- Ni3Ti-type ZrPd3: DFT (r2SCAN) plasma energy (a) 2.8 eV, plasma energy (c) 3.2 eV
- monoclinic Pd5B2 (C2/c, no. 15): DFT (r2SCAN) plasma energy 4.3 eV, root mean square Fermi speed 0.54 ×10⁶ m/s, states of both spins at Fermi level 0.30 per eV per atom, electron phonon coupling lambda 0.31, transport electron phonon coupling 0.31, phonon energy below which half of the transport coupling lies 14 meV
- orthorhombic Zr2Al3 (Fdd2, no. 43): DFT (r2SCAN) plasma energy (a) 3.0 eV, plasma energy (b) 2.5 eV, plasma energy (c) 3.9 eV
- MoNiP2 (P63/mmc): DFT (r2SCAN) plasma energy 3.4 eV, root mean square Fermi speed 0.48 ×10⁶ m/s, states of both spins at Fermi level 0.26 per eV per atom, electron phonon coupling lambda 0.25, transport electron phonon coupling 0.25, phonon energy below which half of the transport coupling lies 20 meV
- CsCl-type PrMg: DFT (r2SCAN) plasma energy 3.5 eV, root mean square Fermi speed 0.36 ×10⁶ m/s, coupling weighted logarithmic mean phonon energy 9.9 meV, coupling weighted root mean square phonon energy 14 meV, lambda times mean square phonon energy 100 meV², phonon energy below which half of lambda lies 9.0 meV
- hexagonal Mg2Ni: DFT (r2SCAN) plasma energy 4.1 eV, root mean square Fermi speed 0.49 ×10⁶ m/s, coupling weighted logarithmic mean phonon energy 15 meV, coupling weighted root mean square phonon energy 20 meV, lambda times mean square phonon energy 110 meV², phonon energy below which half of lambda lies 15 meV
- orthorhombic Pd3B (Pnma, no. 62): DFT (r2SCAN) plasma energy 4.5 eV, root mean square Fermi speed 0.53 ×10⁶ m/s, states of both spins at Fermi level 0.35 per eV per atom, electron phonon coupling lambda 0.28, transport electron phonon coupling 0.27, phonon energy below which half of the transport coupling lies 15 meV
- tetragonal Sc5SiSe4 (I4/m, no. 87): DFT (r2SCAN) plasma energy 4.1 eV, root mean square Fermi speed 0.51 ×10⁶ m/s, coupling weighted logarithmic mean phonon energy 20 meV, coupling weighted root mean square phonon energy 23 meV, lambda times mean square phonon energy 170 meV², phonon energy below which half of lambda lies 21 meV
- orthorhombic La2GaP (Cmcm, no. 63): DFT (r2SCAN) plasma energy 2.3 eV, root mean square Fermi speed 0.34 ×10⁶ m/s, states of both spins at Fermi level 0.47 per eV per atom, electron phonon coupling lambda 0.34, transport electron phonon coupling 0.40, phonon energy below which half of the transport coupling lies 12 meV
- rhombohedral Y4Mg3In (R-3m, no. 166): DFT (r2SCAN) plasma energy 2.8 eV, root mean square Fermi speed 0.30 ×10⁶ m/s, states of both spins at Fermi level 0.89 per eV per atom, electron phonon coupling lambda 0.29, transport electron phonon coupling 0.34, phonon energy below which half of the transport coupling lies 13 meV
- trigonal ZrTi3Sb2P2 (P3m1, no. 156): DFT (r2SCAN) plasma energy (a) 2.3 eV, plasma energy (c) 1.9 eV
- Mn2RhPt (I4/mmm): DFT (PBEsol) plasma energy (carriers by spin, each) 2.9 eV, states at Fermi level (carriers by spin, each) 0.42 per eV per atom, electron phonon coupling lambda (carriers by spin, each) 0.34, transport electron phonon coupling (carriers by spin, each) 0.36
- tetragonal SrAuIn2Ge (I4mm, no. 107): PBEsol with spin–orbit coupling plasma energy 4.4 eV, root mean square Fermi speed 0.86 ×10⁶ m/s, states of both spins at Fermi level 0.24 per eV per atom, electron phonon coupling lambda 0.33, transport electron phonon coupling 0.31, phonon energy below which half of the transport coupling lies 8.6 meV
- rhombohedral trinickel carbide: DFT (r2SCAN) plasma energy (a) 3.4 eV, plasma energy (c) 4.3 eV
- hexagonal Pr3TiSb5 (P63/mcm, no. 193): DFT (r2SCAN) plasma energy 3.3 eV, root mean square Fermi speed 0.54 ×10⁶ m/s, states of both spins at Fermi level 0.38 per eV per atom, electron phonon coupling lambda 0.43, transport electron phonon coupling 0.51, phonon energy below which half of the transport coupling lies 12 meV
- Ni8Pd (I4/mmm): DFT (PBEsol) plasma energy (carriers by spin, majority) 5.0 eV, states at Fermi level (carriers by spin, majority) 0.16 per eV per atom, electron phonon coupling lambda (carriers by spin, majority) 0.058, transport electron phonon coupling (carriers by spin, majority) 0.057, plasma energy (carriers by spin, minority) 4.4 eV, states at Fermi level (carriers by spin, minority) 1.48 per eV per atom